low-density non-crystalline InGaZnO₄ (mass density 5.24 g/cm³), O atom (bonded to 1 In and 2 Ga; 2.89 Å from the defect) at an O vacancy holding two H (charge 0; as two H on metals; the missing O was bonded to 1 In, 1 Ga and 1 Zn; nearest metals Ga at 1.7 Å, Zn at 1.8 Å, In at 2.7 Å, Zn at 2.8 Å and In at 3.5 Å)
functional: HSE06 on r2SCAN geometries
remark: such values missed their lab check; a learned potential made the glass
¹⁷O C_Q: 5.35 MHz